Calculated properties

Compound & Symmetry & Functional & θ$_D$ from the mean sound velocity [K] \\
\hline
Li$_2$ThAs$_2$ (lithium thorium arsenide) & P$\bar{3}$m1, #164 & r²SCAN & 298.4 \\